amorphous InGaZnO₄ generated with a cooling rate of 270 K/ps, O atom (bonded to 3 In and 1 Ga; 2.97 Å from the defect) at an O vacancy (charge 0; the missing O was bonded to 2 In, 1 Ga and 1 Zn; nearest metals Ga at 1.6 Å, In at 1.9 Å, Zn at 2.0 Å, In at 2.3 Å and In at 3.6 Å) / HSE06 on r²SCAN geometries (remark: such values missed their lab check; a learned potential made the glass) / NQCC C_Q for ¹⁷O: 2.18 MHz